Simulation summary

| Crystal | Space group | System | Functional | Remark | Result |
|---|---|---|---|---|---|
| gas-phase dissociative ionization e⁻ + SeCl(NHtBu) → SeCl + NHtBu⁺ (rearranged) + 2 e⁻ | - | - | ωB97M-V//ωB97X-D3(BJ) | not checked against measurements | 0 K thermochemical limit for the reaction 7.42 eV |
| zinc-blende ZnS | F-43m | Pb on Zn's site, net spin 0 μB at charge +2 and 1 μB at charge +1 | HISS | such values missed their lab check | energy released on relaxing charge state +2 from the equilibrium geometry of charge state +1 to its own 0.61 eV; HR factor, q = +2, starting at the q = +1 geometry 18; energy of the effective phonon mode at charge +2, 1D configuration coordinate for the +2/+1 transition 33 meV; energy released on relaxing charge state +1 from the equilibrium geometry of charge state +2 to its own 0.70 eV; HR factor, q = +1, starting at the q = +2 geometry 21; energy of the effective phonon mode at charge +1, 1D configuration coordinate for the +2/+1 transition 32 meV |
| m-hafnium oxide | - | complex formed by Zr at the Hf position and interstitial Cu, charge +2, spin 1/2, about C1 symmetry, nucleus: O with 1 Cu at 1.91 Å and 3 Hf at 2.15 to 2.21 Å, 1.91 Å from the atom with the most spin | PBEsol on HSE06 geometries | - | Fermi contact hyperfine coupling a_iso of ¹⁷O -33.6 MHz; anisotropic ¹⁷O hyperfine coupling constant b (A∥ = a + 2b) -18.7 MHz; CQ(¹⁷O) -3.66 MHz; ∫(ρ↑ − ρ↓) dV over the atom's Voronoi cell 0.112 electrons |
| regular Si-Si bond with added H and OH near the interface of SiO2 on Si(001) | - | in the amorphous SiO₂, 0.2 Å away from interface 2 | HISS | one site in one model; a lower structure may be missing; its depth differs with its charge; not checked against measurements | ΔE_pass vs. H₂ and O₂ molecules, Fermi level at the Si midgap (exothermic < 0) -2.91 eV; passivation reaction energy (negative if exothermic) from H2O (Fermi level at mid-gap of Si) -0.16 eV |
| bilayer WSSe along the AbA BcB → AbA CaC sliding path (bottom layer Se-W-S, top layer S-W-Se, read upward) | - | under +4% biaxial strain, stacking listed bottom to top, anions in uppercase | rev-vdW-DF2 | the same calculation in r2SCAN+rVV10 missed its lab check; sensitive to the choice of valence shells | domain wall width w_shear (FK model) 3.51 nm |
| wurtzite zinc oxide | - | complex formed by Al at the Zn position and Cu at the Zn position, charge +1, spin 1/2, about Cs symmetry, nucleus: Cu with 4 O at 1.92 to 2.18 Å, part of the defect and with the most spin | HSE06 | transition-metal guests' couplings missed their lab check; the orbital term is left out, and may be large | ⁶³Cu anisotropic hyperfine constant b (A∥ = a + 2b) -288 MHz |
| amorphous In-Ga oxide (In:Ga = 2:1) | - | O atom (neighbours Ga at 1.89 Å (which has 4 O), In at 2.25 Å (6 O), In at 2.26 Å (6 O), In at 2.36 Å (6 O)), defect-free, quenched sample 8, 1 eV broadening, energy scale calibrated to ZnO's measured peak | LAK with a full core hole on r2SCAN geometries | such values missed their lab check; a learned potential made the glass | O K-edge absorption onset at a cross section of 0.25 Mb 532.24 eV; spectral centroid Ec of the oxygen K-edge absorption in the range 528 to 548 eV 537.81 eV; photon energy of the 1st of 3 absorption maxima at the oxygen K edge 534.0 eV; hν at the 2nd of 3 O K-edge absorption maxima 536.5 eV; energy of the 3rd of 3 absorption maxima at the oxygen K edge 538.1 eV |
| bare tetragonal SrTiO3(001), TiO2-ended | - | ordered monolayer of the amine C18H39N (R-NH2 → RNH2*, R = octadecyl), 4.95 molecules per nm², 3 per cell | rev-vdW-DF2 | this kind of calculation missed its lab check; such changes were mostly too negative | work function change upon coating (vacuum level shift, no band bending) -2.68 eV |
| uncoated rutile-phase SnO₂(110) | - | ordered monolayer of the carboxylic acid C19H38O2 (R-COOH → RCOO* + H*, R = octadecyl, H* on a surface anion), molecules packed at 2.33 per nm², 1 to a cell | optB88-vdW on rev-vdW-DF2 geometries | this kind of calculation missed its lab check; sensitive to the slab's thickness; such changes were mostly too negative | work function change upon coating (vacuum level shift, no band bending) -1.92 eV |
| beta-silicon carbide | - | Co at the Si position, charge state q = 0, spin S = 1/2, defect density 1×10²⁰ cm⁻³ | r2SCAN + T-matrix and Boltzmann transport | this method missed its lab check; leaves out scattering by the defect's spin or reorientation; rough, as its spin state depends on the k-points; rough, as a distortion around the defect is nearly unstable | lattice thermal conductivity at room temperature with defect scattering from the mass difference only 310 W m⁻¹ K⁻¹; κL (300 K, defect IFC perturbation only) 108 W m⁻¹ K⁻¹ |
| W(110)-(2×1)-O with O in threefold hollows at half-monolayer coverage | - | band of the symmetric C-H stretch of CH3 bonded to N (one mode per cell) at the reacting site after the step SiMe3(NMe2) → SiMe3* + NMe2*, A_cell = 1.1 nm² | PBEsol | not checked against measurements; the product may have lower forms | IR intensity per cell from the dynamic dipole normal to the surface 5.9 km/mol |
| surface reaction N(CH₃)₂_ads → CH₃NCH₂_ads + H_ads on Ti₅Si₃(0001), Si/Ti termination | - | - | RPBE//rev-vdW-DF2 | not checked against measurements; the program warned about an electronic state | surface reaction energy ΔE, each adsorbate in its own cell -1.05 eV |
| dried non-crystalline SiO₂ with strained, surface-exposed Si and free OH at an areal density of 1.4 nm⁻² | - | C atom (bonded to 2 H and 2 C; C-C 1.51 to 1.52 Å) of intact adsorbed (benzene)(1,3-cyclohexadiene)ruthenium, adsorption density 0.69 nm⁻² | HSE06 ΔSCF on r2SCAN+rVV10 geometries | its lab check passed, but had no case like this; one small patch, and a learned potential made the glass; the surface is metastable, as it has a lower form | EB(C 1s) (adsorbate-free surface E_vac = 0, calibrated to one experimental line) 291.39 eV |
| polar o-HfO₂ with 3.12% of the cations replaced by Sr and 1.56% of the O sites left vacant as compensation | - | +2% biaxial strain relative to the polar phase's (001) plane, lowest-energy orientation for this phase, one Hf₃₁SrO₆₃ SQS cell | r2SCAN | not checked against measurements | calculated E_gap (counting any defect levels) 4.24 eV |
| O/Ru(101̄1) penetration TS | - | O overlayer of areal density 10.6 nm⁻² (7 atoms per cell), most weakly held atom between its optimal sites on the surface and no more than 2.15 Å beneath it, remainder left adsorbed | rev-vdW-DF2 | - | O vibrational frequency (lower of two transverse modes, frozen lattice) 456 cm^-1; frozen-host vibration frequency of the oxygen atom for the harder of its two modes transverse to the path 533 cm^-1 |
| Ge | Fd-3m | Te on Ge's site at the perfect screw dislocation, Burgers vector 1/2⟨110⟩, line along ⟨110⟩, core structure: glide set, reconstructed with a double period, one defect per 16.1 Å of line | HSE06 on r2SCAN geometries | the same calculation in r2SCAN missed its lab check in Si; the clean core has a lower form, which was corrected for; an electronic state is unsure | binding energy to the dislocation (positive = attractive) at a Fermi level 0.17 eV above the VBM 0.68 eV; binding energy to the dislocation (positive = attractive) at a Fermi level 0.42 eV above the VBM 1.14 eV |
| gaseous SiMe2Cl | - | name: chlorodimethylsilicon | binary-encounter-Bethe (BEB) theory on G0W0 levels//ωB97X-D3(BJ) | not checked against measurements | rate coefficient for ionization by electron impact (Maxwell–Boltzmann distribution, k_BT_e = 2 eV) 4.4e-16 m³/s; rate coefficient for ionization by electron impact (Maxwell–Boltzmann distribution, k_BT_e = 3 eV) 3.2e-15 m³/s; rate coefficient for ionization by electron impact (Maxwell–Boltzmann distribution, k_BT_e = 5 eV) 2e-14 m³/s; rate coefficient for ionization by electron impact (Maxwell–Boltzmann distribution, k_BT_e = 10 eV) 9.9e-14 m³/s |
| bare (100) face of TiN | - | Cl atom (bonded to Ti of the surface) of reacted PCl3 (split into Cl2P (on Ti) and Cl (on Ti)), adsorption density 0.86 nm⁻² | r2SCAN ΔSCF on r2SCAN+rVV10 geometries | not checked against measurements; other products may be lower | ΔBE(Cl 2p3/2) vs. Cl bonded to P in PCl₃(g) (adsorbate-free surface work function Φ added) -5.66 eV; Cl 2p3/2 BE shift, initial-state part (adsorbate-free surface WF added, reference: Cl bonded to P in gas-phase PCl₃) -3.40 eV; Cl 2p3/2 BE shift due to final-state effects, referenced to Cl bound to P in PCl₃ vapor (WF of the adsorbate-free surface added to the BE) -2.26 eV |
| wurtzite-structure GaN containing 25 at.% beryllium and 25 at.% zirconium relative to total cations | - | relaxed lattice parameters and positions (zero stress), one Ga₂₄Be₁₂Zr₁₂N₄₈ SQS, no configurational averaging | r2SCAN | not checked against measurements | open-circuit longitudinal sound velocity along the c axis 7.12 km/s |
| β-silicon nitride | - | vanadium at the Si position, q = -2, S = 3/2, approximate Cs symmetry | HSE06 | - | integrated spin density summed over all N sites 0.31 electrons; integrated spin density summed over all Si sites 0.19 electrons; integrated spin density summed over all V sites 2.50 electrons |
| hexagonal gallium nitride | - | Cr at the Ga position, charge -1, spin 2, about C3v symmetry, nucleus: Ga with 4 N at 1.89 to 1.96 Å, 3.2 Å from the atom with the most spin, mean of 6 alike | HSE06 | the isotropic part lacks core polarization | Fermi contact term for ⁶⁹Ga 14.3 MHz; b(⁶⁹Ga) (axial hf term, A∥ = a + 2b) -0.67 MHz |
| the transition state of the gas-phase oxidative addition Pt(CH3)2(CO)2 + CH4 → PtH(CH3)3(CO)2 | - | singlet path | ωB97X-D3(BJ) | - | imaginary frequency ν‡ (absolute value) 993 cm^-1; sum of Hirshfeld charges on the atoms of the first reactant 0.03 e |
| amorphous In-Ga oxide (In:Ga = 1:1) | - | In atom (bonded to 4 O; 3.32 Å from the defect) at an O vacancy with one H 2.1 Å away (charge -1; as H on metal; the missing O was bonded to 1 In and 2 Ga; the metals nearest to the vacant site are Ga at 1.4 Å, In at 1.7 Å, Ga at 2.5 Å, Ga at 3.4 Å and Ga at 3.4 Å) | LAK on r2SCAN geometries | such values missed their lab check, which had only other elements; a learned potential made the glass; the structure isn't a minimum in HSE06; metals trap two of the electrons, and in HSE06 such forms are almost never as stable as charge +1 | ¹¹⁵In quadrupolar coupling constant C_Q -349 MHz |
| fluorinated m-ZrO₂(1̄11), F areal density 18.0 × 10¹⁴ cm⁻² | - | reaction Zr* + 4 F* + NH3(g) → Zr vacancy + ZrF3(NH2)(g) + HF(g) at a top Zr atom (originally bonded to 6 F; already out on the surface, 6.4 Å from its lattice site), rebuilt surface structure, A_cell = 1.33 nm² | r2SCAN+rVV10 | this method missed its lab check on which materials etch; the surface has many rebuilt forms, and lower ones may exist; the surface is metastable, as it has a lower form | energy of the overall reaction per atom removed 3.79 eV |